Simulation summary

When Zr3MnAl3Si2 (space group P-62m) is calculated with SevenNet-l3i5 (machine-learned potential), the formation energy is -0.66 eV/atom.

We ran PBEsol on Cd2MgO3 (space group Cmc21) and found that its formation energy is -1.59 eV/atom.